At the CHGNet 0.3.0 (machine-learned potential) level, AlBiLaO$_6$Sc (R3) shows a bulk modulus of 136 GPa.
At the GGA-PBEsol level, B2 AlCo (+4.5% uniaxial strain parallel to [111]) (remark: without LO-TO splitting) shows a top optical phonon of 348 cm-1.
At the HSE level, Li$_2$O$_6$SbV (R$\bar{3}$) (lattice parameters set to Li$_2$SbNbO$_6$ values) shows a theoretical band gap of 2.58 eV.
According to MACE-MPA-0 (machine-learned potential), AsGa$_2$N (R3m) has a volume of 17.3 Å³/atom.
According to r2SCAN0, ordered Hf$_{0.25}$Ti$_{0.75}$O$_2$ (Cmmm) (lattice parameters set to GeTi$_3$O$_8$ values) has a theoretical smallest direct gap of 4.921 eV.
According to GGA-PBEsol, Nb$_2$Pd$_3$Se$_8$ (Pbam) has a mean electron mass of 0.48 m_e.
According to GGA-PBE, AlAsGaSb (R3m) (-2% equibiaxial strain in (10$\bar{1}$0)) has an energy relative to the unstrained cell of 8.076 meV/atom and a mean in-plane stress, positive in tension of -2.481 GPa.
At the GGA-PBEsol level, Al$_3$GaMg$_2$O$_8$ (Cm) (-1.2% uniaxial strain parallel to [010]) shows a volume of 10.0 Å³/atom.